Computed values

SCAN run on MnCuAl4 [No. 97] finished: magnetization M = 0.23 μB/atom
PBEsol run on CuCo3 [P-6m2], at 20 GPa finished: magnetization M = 0.00 μB/atom
r2SCAN run on Li2MnNiO3 [No. 19] finished: magnetization M = 0.00 μB/atom
PBE run on TaVSe5 [I4mm], at 1 GPa finished: magnetization M = 0.00 μB/atom
HSE06 run on FeSi (iron monosilicide) [No. 225] (remark: not the ground state) finished: magnetization M = 1.37 μB/atom; vs measured: FeSi (phase not stated): saturation moment per atom 0.1 μB (5 K, disordered alloy, per Fe atom, magnetisation measurements)
PBEsol run on Ba2FeTaO6 (barium iron tantalate) [No. 123], -3% strain applied along the [110] axis (remark: not the ground state) finished: magnetization M = 0.38 μB/atom
r2SCAN run on V2InO4 [No. 141] finished: magnetization M = 0.00 μB/atom
PBE run on Nb6Fe16Si7 [No. 225] finished: magnetization M = 0.00 μB/atom
PBE run on ZnCrTe2 [No. 47] (remark: not the ground state) finished: magnetization M = 0.00 μB/atom
LDA run on MnFeGe [No. 194] finished: magnetization M = 0.84 μB/atom
r2SCAN run on Sr3HfMn2O9 [No. 99], biaxially strained by -0.75% in the (001) plane finished: magnetization M = 0.00 μB/atom
PBEsol run on Pt2MnGa [No. 225], cell parameters taken from Co2MnGa finished: magnetization M = 0.90 μB/atom
r2SCAN run on RbCeOSe [Pmm2] finished: magnetization M = 0.25 μB/atom
LDA run on MnFePd3Ni3 [No. 99], biaxially strained by -1.5% in the (001) plane finished: magnetization M = 1.13 μB/atom
PBE run on MnGeS2 [No. 12], biaxially strained by -1% in the (001) plane finished: magnetization M = 0.00 μB/atom
WC run on AlCo [No. 221], cell parameters taken from TiCo finished: magnetization M = 0.00 μB/atom